Computed values

Crystal & Space group & Functional & Colour CIELAB (L*) & Colour CIELAB (a*) & Colour CIELAB (b*) & Colour CIELAB (C*) \\
\hline
tetragonal YPd4As2 & P42/mnm & r2SCAN & 77 & 4 & 7 & 8 \\
5H-CaAlSi & - & r2SCAN & 70 & -2 & -1 & 3 \\